Pt3S3TeSe2 in Cm, -1.6% biaxial strain in the (001) plane / hybrid DFT (HSE06) / electronic density of states near the Fermi level (within about 0.2 eV) 0.103 states/eV per atom
Ga₂B₂N₃Sb in #156, with the lattice vectors of Ga₂B₂N₃As / rMGGAC / electronic density of states near the Fermi level (within about 0.2 eV) 0.167 states/eV per atom
AlCu₆Ti in #25 / DFT (r2SCAN) / electronic density of states near the Fermi level (within about 0.2 eV) 0.423 states/eV per atom
ZnSn₂BeTe₄ in #12, under biaxial strain of -1% in the (001) plane / DFT (PBEsol) / electronic density of states near the Fermi level (within about 0.2 eV) 0.286 states/eV per atom / strain-induced change in total energy 1.218 meV per atom / mean in-plane stress σ_∥ (positive = tensile) -0.786 GPa
TaTiVGe₃ in #44, under 10 GPa pressure / DFT (r2SCAN) / electronic density of states near the Fermi level (within about 0.2 eV) 0.685 states/eV per atom
Ir₄CoY in #65, under 5 GPa pressure / DFT (r2SCAN) / electronic density of states near the Fermi level (within about 0.2 eV) 1.221 states/eV per atom
GaMn₃Zr₂ in #166, under 5 GPa pressure / TM / electronic density of states near the Fermi level (within about 0.2 eV) 0.912 states/eV per atom
FeCo3Pt3 in Cm / DFT (r2SCAN) / electronic density of states near the Fermi level (within about 0.2 eV) 0.756 states/eV per atom / spin polarization P close to the Fermi level -60.59 % / maximum site-projected spin moment 3.125 μB